Simulation summary

[r2SCAN] (011̄2) Mg₂NbN₃ surface in R3c: surface energy σ = 1.6 J m⁻²
[r2SCAN+rVV10] VCu₃P₂ in P2₁: enthalpy of formation = -0.3 eV/atom
[r2SCAN] Zn2MoO5 in C2/c: enthalpy of formation = -1.8 eV/atom
[r2SCAN] Ba₄SnIr₂O₁₂ in R3̄m: incompressibility = 114 GPa
[r2SCAN+rVV10] CuSn₂Bi₃ in P3: enthalpy of formation = 0.0 eV/atom
[r2SCAN] Ba11Ir3O18(O2)2 in C2221: theoretical density = 6.82 g cm⁻³, E_compound − E_competing phases = 30 meV/atom, cohesive energy (E_coh) = 5.15 eV/atom
[HSE06] AlPO₄ in Cc: theoretical min. direct gap = 7.44 eV
[r2SCAN] cementite-type Co₃C: mean atomic volume = 9 Å³ per atom
[r2SCAN] SrAgAl in Imm2: theoretical density = 4.90 g cm⁻³, cohesive energy (E_coh) = 3.05 eV/atom, Fermi-level density of states = 0.458 per eV per atom
[r2SCAN+U] Co₂Fe₆VO₈(PO₄)₃ in C2: magnetic moment per atom = 0.0 Bohr magnetons per atom
[r2SCAN+rVV10] Ga₂Se in Pc: theoretical density = 5.21 g cm⁻³, E_compound − E_competing phases = 61 meV/atom, cohesive energy (E_coh) = 3.31 eV/atom, Fermi-level density of states = 0.10 per eV per atom [observed: Ga2Se (phase not stated): density 5.02 g/cm³]
[HSE06] LiBa3RuIrO9 in P63mc: enthalpy of formation = -1.9 eV/atom
[r2SCAN+U] Sr₂CoPdO₄ in Pc: magnetic moment per atom = 0.0 Bohr magnetons per atom
[PBEsol+DMFT at 600 K with U = 4.5 eV and a fixed double counting] NiPd₅ in C2/m, u: 4.5, double counting: fixed, bands: pbesol, kelvin: 600: percentage of magnetic-ion-derived states at the poorer edge of the DMFT gap Eg, reported as 0 if Eg is zero or set by a wide band = 0.00 %
[r2SCAN+rVV10] Y2SnSe4 in C2/m: theoretical density = 5.00 g cm⁻³, E_compound − E_competing phases = 42 meV/atom, cohesive energy (E_coh) = 4.94 eV/atom
[r2SCAN+rVV10] YMg₃AsP₂ in R3̄m: magnetic moment per atom = 0.0 Bohr magnetons per atom
[r2SCAN] Ca₂CuO₃ in Immm: magnetic moment per atom = 0.0 Bohr magnetons per atom
[r2SCAN+rVV10] MoCoPd₃P₅ in P1: theoretical density = 6.98 g cm⁻³, E_compound − E_competing phases = 158 meV/atom, cohesive energy (E_coh) = 4.61 eV/atom, Fermi-level density of states = 0.32 per eV per atom
[r2SCAN] ZrNb₂Fe₅ in P6₃mc: mean atomic volume = 14 Å³ per atom
[r2SCAN] SrMo2O5 in Pmma: magnetic moment per atom = 0.0 Bohr magnetons per atom
[r2SCAN+U] LaTi₃O₆ in P2₁/c: mean atomic volume = 12 Å³ per atom
[r2SCAN+U, by a search for non-collinear orders] FeF₃ in I4₁/amd: net moment μ_net with unconstrained spin directions = 0.00 μB per formula unit
[r2SCAN+U] NaGaCr₂O₄ in P3m1 (remark: the magnetic order is undecided): magnetic moment per atom = 0.0 Bohr magnetons per atom
[r2SCAN] Ga₂ZrO₅ in P2₁/c: mean atomic volume = 10 Å³ per atom